{"formula": "Cu₂Mn₂AsSb", "sg": "P4mm, no. 99", "case": "+1.2% strain applied along the [001] axis", "xc": "DFT (PBEsol)", "remark": "not the ground state", "average transverse strain [%]": -0.626}
{"formula": "magnesium cobalt germanide MgCo₆Ge₆", "sg": "P6/mmm, no. 191", "case": "+3.6% strain applied along the [11-20] axis", "xc": "r2SCAN meta-GGA", "average transverse strain [%]": -0.707}
{"formula": "lead tin iodide PbSnI₆", "sg": "R3, no. 146", "case": "-0.8% strain applied along the [11-20] axis", "xc": "r2SCAN+D3(BJ)", "average transverse strain [%]": 0.246}
{"formula": "ZnMn2O4", "sg": "I41/amd", "case": "+2.4% uniaxial strain along [001]", "xc": "DFT (PBEsol)", "remark": "not the ground state", "average transverse strain [%]": -0.637}
{"formula": "Sc3InN4", "sg": "R-3m", "case": "+1.2% uniaxial strain along [1-100]", "xc": "DFT (PBE)", "average transverse strain [%]": -0.246}
{"formula": "TlGaSeTe", "sg": "P-6m2, no. 187", "case": "-2.25% strain applied along the [1-100] axis", "xc": "PBE+D3(BJ)", "average transverse strain [%]": 0.911}
{"formula": "Hf3ZrO8", "sg": "P-42m", "case": "-1% uniaxial strain along [001]", "xc": "DFT (PBEsol)", "average transverse strain [%]": 0.116}
{"formula": "molybdenum iron cobalt phosphide MoFeCo₂P₂", "sg": "P-62m, no. 189", "case": "+3% strain applied along the [0001] axis", "xc": "DFT (PBE)", "average transverse strain [%]": -0.784}
{"formula": "tungsten iron copper antimonide WFeCu₂Sb₂", "sg": "P4mm, no. 99", "case": "+1.5% strain applied along the [110] axis", "xc": "DFT (PBEsol)", "average transverse strain [%]": -0.350}
{"formula": "LaYAl2O6", "sg": "P4/mmm", "case": "-0.8% uniaxial strain along [001]", "xc": "DFT (PBEsol)", "average transverse strain [%]": 0.203}
{"formula": "tantalum niobium vanadium nitride Ta₃Nb₂VN₆", "sg": "P-6, no. 174", "case": "-1% strain applied along the [0001] axis", "xc": "DFT (PBE)", "average transverse strain [%]": 0.191}
{"formula": "TiHfCN", "sg": "R3m, no. 160", "case": "+3.6% strain applied along the [1-100] axis", "xc": "DFT (PBE)", "average transverse strain [%]": -0.701}